## Cs₂La₂ZnCdTe₆ (space group No. 38)
HSE06 results
remark: doubtful: it includes the strain energy of another functional's geometry
energy of mixing from CsLaCdTe3 and CsLaZnTe3 in the Cmcm structure: 0.304 meV/atom